First-principles data

PET-OMat-S (machine-learned potential) gives a neutral vacancy on the Ga sublattice (site 2 of 3) in Ca<sub>2</sub>Ga<sub>4</sub>SnZn<sub>3</sub> (space group P-4m2) (relative to the pure elements, supercell of 30 atoms) a formation energy E<sub>f</sub> of 0.95 eV.

optB88-vdW predicts that the neutral Se self-interstitial in Pt<sub>3</sub>S<sub>2</sub>Se<sub>3</sub>Te (space group P3m1) (relative to the pure elements, supercell of 36 atoms) (remark: doubtful: it includes the strain energy of another functional's geometry) has a formation energy E<sub>f</sub> of 2.81 eV.

r²SCAN gives a neutral Au-on-Ru antisite defect in AuNb<sub>6</sub>Ru (space group Pm-3) (supercell size: 32 atoms) an average outward movement of the atoms coordinating the defect site of 0.046 angstrom and a maximum host-atom displacement of 0.048 angstrom.

GGA-PBEsol gives a substitutional Zn impurity at the Si site in PdRuSi<sub>2</sub>Y (space group I-4m2) (substituted fraction x = 1/10) a D(E) averaged from about 0.4 eV below to about 0.4 eV above E<sub>F</sub> of 0.440 states/eV per atom.

AM05 gives a neutral N vacancy in Al4CN2O (space group I-42m) (40-atom cell) (remark: doubtful) a net spin magnetic moment per cell of 0.000 μ_B and a highest spin moment of any atom of 0.000 μ_B.

vdW-DF-cx gives a substitutional Au impurity at the Al site in chalcopyrite copper aluminum disulfide (substituted fraction x = 1/8) a highest spin moment of any atom of 0.000 μ_B.

mBJ gives a substitutional Bi impurity at the Cu site in chalcopyrite-type CuN<sub>2</sub>P (substituted fraction x = 1/8) a calculated widest gap in the density of states around E<sub>F</sub> of 1.135 eV and a calculated energy separation between the highest filled and lowest empty states of 0.206 eV.

rVV10 predicts that Br<sub>2</sub>NbSe<sub>2</sub> (space group C2/m) has a harmonic mean of the directional hole effective masses of 1.544 m0.

GGA-PBEsol predicts that Pu2Pt2In (space group P4/mbm) (remark: not the ground state) has an atomic volume of 21.5 Å^3/atom.

PET-MAD-S 1.6 (machine-learned potential) gives CGaTi<sub>2</sub> (space group R3m) an E<sub>f</sub> of -0.86 eV atom⁻¹.

M08-SO predicts that a neutral P vacancy (site 3 of 4) in In5NP4 (space group Cm) (30-atom cell) has a calculated widest gap in the density of states around E<sub>F</sub> of 0.256 eV and a calculated energy separation between the highest filled and lowest empty states of 0.000 eV.

HISS predicts that a (10-11)-oriented CF<sub>2</sub>N<sub>2</sub>Sr<sub>2</sub> surface (space group P-3m1) (film 9.6 angstroms in thickness) has a calculated minimum direct band gap of 4.990 eV.